Computed values

[r2SCAN] MnNi4Zn3 (P4/mmm): rigidity modulus = 58 GPa, E-modulus = 157 GPa
[r2SCAN] Zn2SiS4 (I-4): rigidity modulus = 33 GPa, E-modulus = 82 GPa
[r2SCAN] Ni47RhGe16 (I4/mmm): rigidity modulus = 98 GPa, E-modulus = 254 GPa
[r2SCAN] NiAs-type iron monoantimonide: rigidity modulus = 50 GPa, E-modulus = 122 GPa
[r2SCAN+U] ScW12Mo11O48 (Cmmm): rigidity modulus = 99 GPa, E-modulus = 261 GPa
[r2SCAN] Sc2Hf3BN4 (C2/m): rigidity modulus = 179 GPa, E-modulus = 425 GPa
[r2SCAN] LaGeS3 (P21/c): rigidity modulus = 23 GPa, E-modulus = 59 GPa
[r2SCAN] MgBeSn2As4 (I-4): rigidity modulus = 33 GPa, E-modulus = 84 GPa
[r2SCAN] SrYAl3O7 (Cmm2): rigidity modulus = 59 GPa, E-modulus = 151 GPa
[r2SCAN] Ca3Pd2 (R-3): rigidity modulus = 20 GPa, E-modulus = 51 GPa
[r2SCAN] Sr8Pd23TaO32 (Imm2): rigidity modulus = 65 GPa, E-modulus = 174 GPa
[r2SCAN+rVV10] Sr2BiFeS5 (Pnma): rigidity modulus = 23 GPa, E-modulus = 57 GPa